## RuAsP (space group Pmn21), +2% isotropic strain within the (001) plane
rev-vdW-DF2 results
theoretical band gap: 0.4 eV
measured: unstrained RuAsP (phase not stated): optical gap 0.8 eV (298 K, approximate, sintered powder, diffuse reflectance)

## CrFe2Pd2 (space group Fmmm)
DFT (r2SCAN) results
remark: doubtful
N(E) within ~0.4 eV of EF: 0.708 states/eV per atom
spin polarization around the Fermi energy: -41.19 %
highest zone-center phonon frequency of the computed cell: 307.5 cm^-1
max. atomic spin moment ms: 3.234 μB